DFT results

HSE06 predicts that TlFeIrO6 (P312) has a calculated direct band gap of 1.10 eV.
r2SCAN gives Sc6In2O (Fm-3m) an elastic constant C11 of 120 GPa, an elastic constant C12 of 63.0 GPa and an elastic constant C44 of 57.1 GPa.
r2SCAN+rVV10 gives CsKNa2S2 (P4mm) an in-plane (ab) hole effective mass of 1.8 m0 and a c-axis hole effective mass of 4.8 m0.
r2SCAN predicts that VPd9Au2 (P4/mmm) has a magnetic moment of 0.0 Bohr magnetons per atom.